Crystal	Symmetry	Method	Calculated minimum direct energy gap [eV]	Orientationally averaged effective hole mass (harmonic average) [m_e]
tetragonal PbMgSSe	P-4m2	HISS+SOC	1.284	0.474